DFT results

a collision-limit estimate on CCSD(T)//PBE0-D3(BJ) with Lindemann falloff gives the gas-phase reaction RuOF → RuF + O (remark: not checked against measurements; the program warned about an electronic state; a ground state's spin is unsure; spin-orbit coupling is treated only roughly) a log10 of an upper bound on the rate constant in s⁻¹ (300 °C, in 100 Pa of N2) of -38.7.
B2GP-PLYP-D3(BJ)//ωB97X-D3(BJ) predicts that gaseous SnOI (name: iodooxotin) (remark: not checked against measurements; probably a little low, as the bonds to iodine come out too short) has a vertical electron affinity of 3.06 eV and an anion vertical detachment energy of 3.81 eV.
DD-RSH-CAM gives a Na substitutional on Cd in wurtzite cadmium selenide (P6_3mc, No. 186) (remark: a further charge may be stable; this method missed its lab check) a highest stable charge of 1 e and a lowest stable charge of -1 e.
r2SCAN on HSE06 geometries predicts that C on Al's site in wurtzite AlN (P63mc) (charge +2, spin 1/2, about Cs symmetry, nucleus: Al with 4 N at 1.89 to 1.90 Å, 4.61 Å from the atom with the most spin, mean of 2 alike) has a quadrupole coupling eQVzz/h of ²⁷Al of 1.62 MHz and a net spin on the atom (in its Voronoi cell) of 0.004 electrons.
PBEsol ΔSCF on r2SCAN+rVV10 geometries gives an As atom (bonded to 3 H, and to Mo of the surface) of intact adsorbed AsH3 on p(2×1)-O/Mo(110) (0.5 ML, threefold hollow) (at a coverage of 0.89/nm²) (remark: not checked against measurements; at best metastable, as a reacted form is lower) a core-level As 3d5/2 binding-energy shift (relative to As bonded to 3 H in gaseous AsH3, after adding the adsorbate-free surface's work function) of -1.23 eV.
ωB97M-V//ωB97X-D3(BJ) gives the gas-phase ion-pair formation e⁻ + MoO2Cl2(OMe2) → MoO2Cl(OMe2)⁺ + Cl⁻ + e⁻ (remark: not checked against measurements) a thermochemical threshold energy at 0 K of 7.11 eV.
ωB97M-V//ωB97X-D3(BJ) gives the gas-phase dissociation Zr(SMe)4 → Zr(SMe)3 + SMe (remark: not checked against measurements) a bond dissociation energy at 0 K of 3.64 eV.
r2SCAN+rVV10 predicts that the reaction SiH2(g) → SiH2* (addition to dangling bonds; the Si atom bridges the two sites) at the two atoms of the upper terrace's last dimer (bare Si and bare Si) on otherwise H-covered Si(001)-(2×1) with SB steps (rebonded) (lateral cell area of 4.73 nm²) (remark: not checked against measurements; a structure isn't fully relaxed) has a reaction energy (from the separated reactants to the product) of -3.82 eV.
ωB97M-V//ωB97X-D3(BJ) predicts that gaseous SnCl2(OCH2CF3) (name: dichloro(2,2,2-trifluoroethoxo)tin) (remark: not checked against measurements) has an adiabatic ionization energy (the cation is rearranged) of 8.17 eV.
RPBE//rev-vdW-DF2 gives *SiI2OCH3 → *SiIOCH3 + *I on NbSi2(10-12) (Si-terminated) (remark: not checked against measurements; the surface itself rearranges) a reaction energy (each species adsorbed separately) of -0.24 eV.
optB88-vdW//rev-vdW-DF2 predicts that SiH2I2_ad → SiHI2_ad + H_ad on PtSi (011) (Si-terminated, axes b < a < c) (remark: not checked against measurements) has a reaction energy (each species adsorbed separately) of -1.33 eV.
PBE0-D3(BJ)//ωB97X-D3(BJ) gives the gas-phase dissociative ionization e⁻ + Si(nPr) → Si⁺ + nPr + 2 e⁻ (remark: not checked against measurements) a thermochemical threshold energy at 0 K of 11.00 eV.
r2SCAN+rVV10 gives a Ni substitutional on In in zinc blende indium phosphide a distance from the Ni atom to its nearest neighbour, P (charge 0) of 2.27 Å, a displacement of the Ni atom from the lattice site (charge 0) of 0.06 Å, a distance from the Ni atom to its nearest neighbour, P (charge -1) of 2.29 Å and a displacement of the Ni atom from the lattice site (charge -1) of 0.09 Å.
rev-vdW-DF2//r2SCAN+rVV10 gives the reaction Ge (adatom) + Si (top layer) → Ge (top layer) + Si (adatom) (incorporation of an adatom) on clean Si(001)-(2×1) under +3.0% biaxial strain (lateral cell area of 2.51 nm²) (remark: not checked against measurements; includes a change in the dimers' buckling and spins) an incorporation energy (negative if favourable) of -0.01 eV.
PBEsol ΔSCF on r2SCAN+rVV10 geometries gives a P atom (bonded to 3 H, and to Al of the surface) of intact adsorbed PH3 on bare Al(111) (coverage 0.91 per nm²) (remark: not checked against measurements) a core-level P 2p3/2 binding-energy shift (relative to P bonded to 3 H in gaseous PH3, after adding the adsorbate-free surface's work function) of -1.68 eV.
DFT-HSE06 predicts that La on Si's site in a stack of amorphous SiO2 between TaN(001) electrodes with 4.0 more O per nm² (3.7 Å from the electrode's outer plane at interface 1, in the amorphous SiO2, at a site bonded to 4 O, 8.0×10¹³ per cm²) (remark: one site in one model; includes another atom's leaving its site; only its sign was checked against measurements) has a shift of the electron barrier (positive if the effective work function rises) of -0.70 eV.
DFT-r2SCAN gives Si on Hf's site next to a vacancy of O in HfO2 (Pca21) (in its lowest form at each charge) (remark: not checked against measurements) a relaxation volume (charge +2, Fermi level at the valence band top) of -2.5 Å³, a relaxation volume (charge +2, Fermi level at the conduction band bottom) of 1.1 Å³, a slope of the formation energy with tensile biaxial strain in the (001) plane (charge +2, Fermi level at the valence band top) of 46 meV/% and a slope of the formation energy with tensile strain under uniaxial stress along [100] (charge +2, Fermi level at the valence band top) of -33 meV/%.
r2SCAN+rVV10 predicts that polar orthorhombic (Pca21) Hf0.5Zr0.5O2 with Ti on 6.25% of the cation sites (clamped to the polar phase's (111) plane at +1% biaxial strain, in its own lowest orientation, one quasi-random Hf15Zr15Ti2O64 cell) has a mean Bader charge of Ti of 2.36 e, a mean Bader charge of Hf of 2.73 e, a mean Bader charge of Zr of 2.69 e and a mean Bader charge of O of -1.34 e.
r2SCAN (VASP) predicts that B_Ga at the (111) intrinsic stacking fault in cubic GaAs (gallium arsenide) (F-43m, No. 216) (charge state 0) has a Bader charge of B (on the site nearest the fault plane) of 0.2 e, a shortest B-As distance (on the site nearest the fault plane) of 2.168 Å, a displacement of B off its site (on the site nearest the fault plane) of 0.01 Å, a Bader charge of B (far from the fault) of 0.2 e, a shortest B-As distance (far from the fault) of 2.168 Å and a displacement of B off its site (far from the fault) of 0.00 Å.
BEEF-vdW on rescaled rev-vdW-DF2 geometries predicts that substitutional Pd at the Ru site 4.3 Å below the Al-terminated RuAl(100) surface (remark: the same calculation in rev-vdW-DF2 missed its lab check on pure metals) has a substitution energy (Pd taken from solid Pd, Ru returned to solid Ru) of -0.83 eV.
HSE06 (partly with r2SCAN force constants) + T-matrix and Boltzmann transport gives a N substitutional on O in rock salt magnesium oxide (q = +1, 2S = 2, no scattering by free electrons or holes) (remark: the same calculation in r2SCAN missed its lab check on dopants that give free carriers; the defect's scattering is probably a little low; leaves out scattering by the defect's spin or reorientation) a lattice thermal conductivity at 300 K (1e17 defects/cm³) of 54.8 W/(m K), a lattice thermal conductivity at 300 K (1e18 defects/cm³) of 54.7 W/(m K), a lattice thermal conductivity at 300 K (1e19 defects/cm³) of 52.9 W/(m K), a lattice thermal conductivity at 300 K (1e20 defects/cm³) of 41.8 W/(m K) and a lattice thermal conductivity at 300 K (1e21 defects/cm³) of 18.8 W/(m K).
B2GP-PLYP-D3(BJ)//ωB97X-D3(BJ) predicts that the gas-phase dissociative electron attachment e⁻ + BCl2(Me-amd) → BCl2 + Me-amd⁻ (Me-amd: N,N'-dimethylacetamidinato) (remark: not checked against measurements) has a thermochemical threshold energy at 0 K of 3.63 eV.
DFT-r2SCAN predicts that an In atom (with a share of the trapped electrons; neighbours O at 2.15, 2.17, 2.24, 2.24 and 2.62 Å; nearest metal In at 2.76 Å; 2.96 Å from the defect) at interstitial H (charge -1; as a hydroxyl; nearest metals In at 2.5 Å, In at 2.6 Å, In at 2.6 Å, In at 2.7 Å and In at 3.0 Å) in a-InZnO (In:Zn = 5:1) (remark: a learned potential made the glass; it may ionize in a larger cell; metals trap two of the electrons, and in HSE06 such forms are almost never as stable as charge +1; includes a lasting rearrangement of the glass) has a gain of s electrons in the atom's sphere (relative to the same atom without the defect) of 0.08.
r2SCAN+rVV10 predicts that a shorted capacitor of tetragonal (P4mm) PbTiO3 (001) between RuO2-ended SrRuO3(001) electrodes (17 cation planes thick, ending in PbO, cubic perovskite SrRuO3 strained to fit the film, abrupt single-domain model, with Ba in place of all the outermost cations at its top interface, polarized away from the top interface, at the interface that the polarization points away from) (remark: not checked against measurements) has a distance from the film's outermost cations to the electrode's first plane of 2.26 Å, a buckling of the electrode's first plane of 0.11 Å, a Bader charge of the nearer half of the electrode of -0.47 e/nm², a mean Bader charge of the film's outermost O of -1.12 e and a greatest height of the film's O beyond its outermost cations of 0.24 Å.
TASK gives O_i near the a-Al2O3/a-InGa3Zn2O8 interface (z = 2.9 Å into a-Al2O3 (z = 0 at interface 2), nearest bonded atoms 2 O at q = +2 and 3 Al at q = -2) (remark: one site in one model; one charge is only metastable; the glass itself may hold the carrier; the same calculation in HSE06 missed its lab check) a transition level above valence band of amorphous InGa3Zn2O8 (+2/+1) of -0.87 eV.
a mean-field microkinetic model on r2SCAN+rVV10//rev-vdW-DF2 (worse than guessing on published processes) gives thermal atomic layer deposition of iridium on the Ir(111) surface from Ir(EtCp)(cod) followed by H2O2 (doses: 10 Pa for 2 s then 100 Pa for 10 s, with 5 s purges, cod: 1,5-cyclooctadiene) (remark: this model missed its lab check; the model has no sink for the precursor's carbon, so any that stays limits growth) a lowest temperature of the ALD window (scanned from 50 to 400 °C) of 350 °C.
PBE0-D3(BJ)/SMD//B3LYP-D4 gives the aqueous cleavage of the In-Sb bond of InCl2(H2O)-SbH2 (a cluster model of InSb) by water (3 further explicit waters, in pure water, hydrolysis) (remark: this method missed its lab check; includes the metal's uptake of water; the metal may hold too few waters) a Gibbs energy of the reactant complex relative to the separated reactants (25 °C) of -2.8 kJ/mol, a Gibbs energy of the first transition state relative to the separated reactants (H transfer, 25 °C) of 111.0 kJ/mol, a Gibbs energy of the intermediate relative to the separated reactants (with the bond whole and no new group other than water on the metal, 25 °C) of 84.9 kJ/mol, a Gibbs energy of the second transition state relative to the separated reactants (In-Sb breaks, 25 °C) of 88.4 kJ/mol and a Gibbs energy of the product complex relative to the separated reactants (25 °C) of 81.7 kJ/mol.
HSE06-D3(BJ)//r2SCAN+rVV10 predicts that the reaction Ru(tmm)(CO)3 → Ru(tmm)(CO)2* + CO (Ru(tmm)(CO)3 = tricarbonyl(trimethylenemethane)ruthenium) at a full inhibitor layer of dichlorodimethylsilane (bound by SiMe2Cl2 + H* → SiC2H6Cl* + HCl; 2.6 per nm²), less one molecule per cell, on amorphous Si3N4 with 4.3 NH2 and 4.3 NH per 100 Å² of surface (slab cell with a surface area of 1.16 nm²) (remark: not checked against measurements; its edge-sharing tetrahedra may be unusually reactive; one patch of a glass that a learned potential made; the slab has a lower form) has a reaction energy (from the separated reactants to the adsorbed products) of 0.68 eV and a reaction energy (from the separated reactants to the separated products) of 0.81 eV.
DFT-r2SCAN gives layered hexagonal (held flat) AlN with Zn on 4.17% of the cation sites and Ti on 4.17% of the cation sites (stress-free, one quasi-random Al44Zn2Ti2N48 cell) (remark: not checked against measurements) a lattice constant a of 3.305 Å and a lattice constant c of 4.171 Å.
PBEsol on HSE06 geometries gives a pair made of a F substitutional on C and a Si vacancy in 4H-silicon carbide (4H crystal, complex on hexagonal (h) carbon and cubic (k) silicon sites, Q = 0, electron spin 1/2, roughly C1 geometry) a net spin on all the C atoms of 0.93 electrons, a net spin on all the F atoms of 0.00 electrons and a net spin on all the Si atoms of 0.07 electrons.
PBE0-D3(BJ) predicts that the gas-phase reaction Ti(NMe2)(OiPr)3 → Ti(OiPr)3 + NMe2 (remark: not checked against measurements) has a bond dissociation enthalpy at 298 K of 289.7 kJ/mol and a reaction entropy at 298 K and 1 bar of 223 J/(mol K).
DFT-PBEsol predicts that the hcp Ru (11-21)[1-100] symmetrical tilt grain boundary containing C (GB solute coverage = 1.19 atoms nm⁻²) (remark: the same calculation in r2SCAN missed its lab check) has a segregation energy from its most stable site in bulk Ru (negative if bound) (most stable site) of -0.32 eV.